Calculated properties

formula & functional & remark & transition level above valence band (0/-1) [eV] & transition level below conduction band (0/-1) [eV] & transition level relative to the vacuum level (0/-1) [eV] \\
\hline
free-standing 2H-MoTe₂ monolayer with an adsorbed Mg atom & HSE06 hybrid DFT & the defect holds the carrier little better than the perfect sheet does; such values missed their lab check & 1.61 & -0.04 & -3.60 \\